Task: estimate the DFT (r2SCAN) result for a neutral Vac_{Ta} center (6-fold site) in Ta4B3Sn (space group P63/mmc) (48-atom simulation cell).
Answer: near-Fermi-level density of states (DOS, window half-width ≈ 0.4 eV) 0.274 states/eV per atom

Q: What does DFT (PBEsol) give for a Cd_{Mn} center in CrMnFeGa (space group F-43m) (on 1 of 8 sublattice sites)?
A: The near-Fermi-level density of states (DOS, window half-width ≈ 0.4 eV) is 1.010 states/eV per atom, the near-EF spin polarization is 13.90 %, the net spin magnetization integrated over the cell is 0.830 Bohr magnetons and the maximum spin magnetic moment on a single atom is 0.314 Bohr magnetons.

Q: What does DFT (r2SCAN) give for a P_{O} center in cupric oxide (space group P42/mmc) (x_P = 25%)?
A: The near-Fermi-level density of states (DOS, window half-width ≈ 0.4 eV) is 0.314 states/eV per atom.

Q: What does hybrid DFT (HSE06) give for Li substituting for Cu (8-fold site) in Ca2MgCu3Sn4 (space group C222) (1 in 9)?
A: The near-Fermi-level density of states (DOS, window half-width ≈ 0.4 eV) is 0.313 states/eV per atom.

Task: estimate the r2SCAN+SOC result for Ga substituting for Al (next to 6 Ni) in Pt2Ni2Cu2Al9 (space group P-3m1) (1 in 27).
Answer: near-Fermi-level density of states (DOS, window half-width ≈ 0.4 eV) 0.197 states/eV per atom

Q: What does DFT (r2SCAN) give for ZrNi12 (space group I4/mmm)?
A: The near-Fermi-level density of states (DOS, window half-width ≈ 0.4 eV) is 1.219 states/eV per atom, the near-EF spin polarization is -64.19 % and the maximum spin magnetic moment on a single atom is 0.605 Bohr magnetons.

Q: What does DFT (PBEsol) give for TiSiGe (space group P2/c)?
A: The near-Fermi-level density of states (DOS, window half-width ≈ 0.4 eV) is 0.371 states/eV per atom.

Task: estimate the DFT (PBEsol) result for Y2Pt2Pd4B (space group I4/mmm).
Answer: near-Fermi-level density of states (DOS, window half-width ≈ 0.4 eV) 0.359 states/eV per atom